First-principles data

We ran GLLB-SC on ordered W₀.₅Mo₀.₅O₃ [P4mm, #99] (-0.8% [100] uniaxial strain) and found that its theoretical smallest direct gap is 1.498 eV. When moncheite (platinum ditelluride) (-1% (10-10) biaxial strain) is calculated with rev-vdW-DF2, the density of states within about 0.2 eV of the Fermi level is 0.429 states/eV per atom, the energy relative to the unstrained cell is 1.607 meV/atom and the mean in-plane stress, positive in tension is -1.036 GPa. We ran r²SCAN+D3(BJ) on Al₂NP [P3m1, #156] (shear strain of +4.5% between the [0001] and [1-100] directions) and found that its energy relative to the unstrained cell is 5.176 meV/atom and its shear stress is 2.455 GPa. When a nanosheet of Br₆GaSb is calculated with HSE06@PBE, the theoretical band gap is 2.95 eV.